Computed values

We ran PBE on B4CoFeMo4 [P4/m] and found that its average volume per atom is 10 Å^3/atom.
We ran PBE+D3(BJ) on Ge3Sb4 [P6_3/m] and found that its average volume per atom is 33 Å^3/atom.